Computed values

| Crystal | Space group | System | Method | Remark | Result |
|---|---|---|---|---|---|
| clean germanium (100) surface with buckled dimers in a p(2×2) arrangement | - | etch step CH2F2(g) → CH2F (on 1 Ge) + F (on 1 Ge) (CH2F2 breaking its C-F bond), 1.28 nm² cell | r2SCAN+rVV10 | not checked against measurements | activation energy from the adsorbed state 0.70 eV; E(TS) − E(separated reactants) 0.36 eV; reverse barrier 2.04 eV; overall activation energy (maximum energy increase from any state to any subsequent state) 0.70 eV |
| α-quartz silica | P3₂21 | native Si interstitial (Siᵢ), net spin 1 μB at charge +3 and 0 μB at charge +2 | r²SCAN | one charge is never the lowest (negative U); an unsure charge correction; such values missed their lab check | Franck–Condon shift d_FC in charge state +3, from the geometry of charge state +2 1.80 eV; Huang-Rhys parameter for charge state +3, from the relaxed geometry of charge state +2 43; effective mode energy in charge state +3, one-dimensional +3/+2 configuration coordinate 36 meV; Franck–Condon shift d_FC in charge state +2, from the geometry of charge state +3 1.71 eV; Huang-Rhys parameter for charge state +2, from the relaxed geometry of charge state +3 52; effective mode energy in charge state +2, one-dimensional +3/+2 configuration coordinate 28 meV |
| Hf_Ga with added H near the a-HfO₂/a-InGaZnO₄ interface | - | 2.9 Å into the amorphous InGaZnO4 from interface 1 | r²SCAN | one site in one model; shallow levels aren't counted | stable charge state q for any E_F in the a-InGaZnO₄ gap 2 e |
| La_i in amorphous SiO₂ | - | charge +3, Fermi level at mid-gap, mean over cells' lowest sites | PBEsol on r2SCAN geometries | not checked against measurements; a learned potential made the glass | E_sol vs. bulk La 0.14 eV; solution energy (atomic La reference) -4.61 eV |
| [MoO₃(O₂)]2- + H₂O₂ = [MoO₂(O₂)₂]2- + H₂O (aqueous) | - | ligand, in any protonation state: peroxide | PBE0-D3(BJ)/SMD//B3LYP-D4 with 12 explicit outer waters | not checked against measurements, and ωB97M-V/SMD's mean absolute error on binding constants is 1.8 log units | common logarithm of the reaction equilibrium constant at 25 °C 5.5 |
| bare Ru(0001) | - | band of the rock of CH3 bonded to N (the 2nd highest in wavenumber of 3 such; one mode per cell) at the reacting site before the step NMe2* + H* → HNMe2 (earlier: HNMe2 dissociates at a bond to H), 1.0 nm² cell | PBEsol | not checked against measurements | IR intensity per cell from the dynamic dipole normal to the surface 0.0 km/mol |
| zinc-doped Hf₀.₅Zr₀.₅O₂ in the polar Pca2_1 phase, Zn on 9.38% of cation sites with compensating V_O on 4.69% of O sites | - | stress-free, one quasi-random Zr15Hf14Zn3O61 cell, single domain, axis 1 the long one and 3 along the polarization as counted from fluorite | LDA | not checked against measurements; linear only in small strains | elastic modulus C44 66 GPa; elastic modulus C55 61 GPa; elastic modulus C66 88 GPa |
| monoclinic zirconium dioxide | P2₁/c | pair made of Ge incorporated on the Zr sublattice and F in an interstitial position (Ge_Zr–Fᵢ), charge -3 | r²SCAN | such values missed their lab check | ΔE_B(O 1s) w.r.t. perfect bulk (initial-state approx., 1 atom, 1.7 Å from defect center) -0.59 eV; ΔE_B(O 1s) w.r.t. perfect bulk (initial-state approx., 1 atom, 2.2 Å from defect center) -1.02 eV; ΔE_B(O 1s) w.r.t. perfect bulk (initial-state approx., 1 atom, 2.4 Å from defect center) -1.00 eV; ΔE_B(O 1s) w.r.t. perfect bulk (initial-state approx., 1 atom, 2.6 Å from defect center) -0.34 eV; ΔE_B(O 1s) w.r.t. perfect bulk (initial-state approx., 1 atom, 2.8 Å from defect center) -0.39 eV; O 1s binding energy shift from the defect-free crystal in the initial-state approximation, for one atom 3.2 Å from the defect centre (lower value of 2 site types at this distance) -0.71 eV |